When Mn3AlC (Pm-3m) (under 5 GPa pressure) is calculated with PBE, the net magnetic moment μ is 0.79 μB/atom. Measurements on Mn3AlC (cubic perovskite, Pm-3m) at ambient pressure find a saturation moment per atom of 0.75 μB.
When MnFe2Al (R-3m) ((11-20) biaxial strain, ε = +2%) is calculated with WC, the net magnetic moment μ is 0.00 μB/atom. Experiment gives unstrained MnFe2Al (L2_1, Fm-3m) a saturation moment per atom of 0.395 μB.
We ran PBE+U on TlVO2F2 (P21) and found that its net magnetic moment μ is 0.00 μB/atom.
When Pb2HfRuO6 (P4/mmm) is calculated with PBEsol (remark: doubtful), the net magnetic moment μ is 0.14 μB/atom.
When α-Co is calculated with r²SCAN, the net magnetic moment μ is 1.76 μB/atom. In experiments on Co (P63/mmc), the saturation moment per atom is 1.74 μB.
We ran PBE on FeMn2Ni4 (R-3m) (lattice fixed to that of FePt2Ni4) and found that its net magnetic moment μ is 1.65 μB/atom.
We ran PBE on CrMn3Ge4 (R3) (under uniaxial strain of -3.6% in the [0001] direction) and found that its net magnetic moment μ is 0.84 μB/atom.
We ran r²SCAN on Fe2PtPd2Ni3 (Pmm2) and found that its net magnetic moment μ is 1.23 μB/atom.
We ran PBE+U on Rb3Co2ZnF9 (Cm) and found that its net magnetic moment μ is 0.40 μB/atom.
We ran PBEsol on Ba2MnVSb4 (I-4m2) (+3% biaxial strain in the (001) plane) (remark: not the ground state) and found that its net magnetic moment μ is 0.62 μB/atom.
We ran PBE+U on Cs3Mn2O4 (Fddd) and found that its net magnetic moment μ is 1.00 μB/atom.
When Fe2Pt2PdNi (Cm) is calculated with LDA, the net magnetic moment μ is 1.19 μB/atom.
When Ni2AgCuPd2 (Amm2) is calculated with r²SCAN (remark: doubtful), the net magnetic moment μ is 0.31 μB/atom.
When FePtPdNi (Pmmm) is calculated with PBEsol, the net magnetic moment μ is 1.16 μB/atom.
We ran PW91 on MnCuAl2 (P4/mmm) and found that its net magnetic moment μ is 0.54 μB/atom.
When NaCoO2 (Pmmn) is calculated with LDA+U (remark: doubtful), the net magnetic moment μ is 0.50 μB/atom.